Ti₃CrCo₄Si₄ (Pm) was studied in r²SCAN, where its shear modulus equals 115 GPa and its Young's modulus equals 282 GPa.

Within r²SCAN, Lu₃Fe₂AlSi₂ (Cmcm) is found to have a shear modulus of 62.5 GPa and a Young's modulus of 153 GPa.

KCN (C2/m) was studied in r²SCAN, where its shear modulus equals 4 GPa and its Young's modulus equals 10 GPa.

Ga₂Se₂S (Cc) was studied in r²SCAN+rVV10, where its shear modulus equals 25 GPa and its Young's modulus equals 62 GPa.

Within r²SCAN+U, K4Fe3GaO8 (Cc) is found to have a shear modulus of 29 GPa and a Young's modulus of 75 GPa.

WRh (Pmma) was studied in r²SCAN, where its shear modulus equals 151 GPa and its Young's modulus equals 390 GPa.

Within r²SCAN+U, Ti₂Si₂O₇ (P2₁/c) is found to have a shear modulus of 78 GPa and a Young's modulus of 200 GPa.

Within r²SCAN, MoMn2GeC (Cmcm) is found to have a shear modulus of 75 GPa and a Young's modulus of 194 GPa.

Y₄Fe₃CoB₄ (P4̄2m) was studied in r²SCAN, where its shear modulus equals 49 GPa and its Young's modulus equals 123 GPa.

Fe3Ga2 (I4/mmm) was studied in r²SCAN, where its shear modulus equals 40 GPa and its Young's modulus equals 110 GPa.

Within r²SCAN, YCoGa (Pnma) is found to have a shear modulus of 48 GPa and a Young's modulus of 121 GPa.

Within r²SCAN, ordered Co₂Ge₀.₅Si₀.₅ (Pmn2₁) is found to have a shear modulus of 100 GPa and a Young's modulus of 261 GPa.

Within r²SCAN+rVV10, CdIn2GeAs4 (P-42m) is found to have a shear modulus of 28 GPa and a Young's modulus of 72 GPa.

Within r²SCAN, AcMnN2 (I-42d) is found to have a shear modulus of 40 GPa and a Young's modulus of 109 GPa.

AgAl4GeSb3 (P-43m) was studied in r²SCAN+D4, where its shear modulus equals 31 GPa and its Young's modulus equals 79 GPa.

Within r²SCAN+U+rVV10, CoRuF6 (P-1) is found to have a shear modulus of 27 GPa and a Young's modulus of 68 GPa.

La₅PtGa₃P (Imm2) was studied in r²SCAN, where its shear modulus equals 22 GPa and its Young's modulus equals 59 GPa.

Within r²SCAN+rVV10, BaZrSe3 (Pnma) is found to have a shear modulus of 28 GPa and a Young's modulus of 72 GPa.

C₁₄H₆N₆Se (P1) was studied in r²SCAN+D4, where its shear modulus equals 6 GPa and its Young's modulus equals 17 GPa.

Within GGA-PBEsol, TiCo₂Be (Fm3̄m) is found to have a shear modulus of 113 GPa and a Young's modulus of 288 GPa.

Within r²SCAN+rVV10, Bi₂PoTe₂ (R3̄m) is found to have a shear modulus of 19 GPa and a Young's modulus of 47 GPa.

Fe₂Co (P3̄m1) was studied in r²SCAN, where its shear modulus equals 104 GPa and its Young's modulus equals 265 GPa.

Within r²SCAN, Co₃Ni (I4/mmm) is found to have a shear modulus of 99 GPa and a Young's modulus of 257 GPa.

FeAlRh2O6 (R3) was studied in r²SCAN+U, where its shear modulus equals 102 GPa and its Young's modulus equals 267 GPa.

Within r²SCAN, wurtz-stannite Ag₂CdGeS₄ is found to have a shear modulus of 16 GPa and a Young's modulus of 43 GPa.

CuMn₂WN₄ (I4̄) was studied in r²SCAN, where its shear modulus equals 46 GPa and its Young's modulus equals 126 GPa.

Within r²SCAN, Ba3NbO6 (P1) is found to have a shear modulus of 29 GPa and a Young's modulus of 78 GPa.

Within r²SCAN, NiMoN₂ (P6₃/mmc) is found to have a shear modulus of 157 GPa and a Young's modulus of 398 GPa.

BaMn₂O₄ (I4₁/a) was studied in r²SCAN, where its shear modulus equals 30 GPa and its Young's modulus equals 83 GPa.

NiPd₆Sb (Fm3̄m) was studied in r²SCAN, where its shear modulus equals 46 GPa and its Young's modulus equals 127 GPa.

Ti₅BAs₃ (P6₃/mcm) was studied in revTPSS, where its shear modulus equals 120 GPa and its Young's modulus equals 288 GPa.

Co₈Pd (I4/mmm) was studied in r²SCAN, where its shear modulus equals 97 GPa and its Young's modulus equals 250 GPa.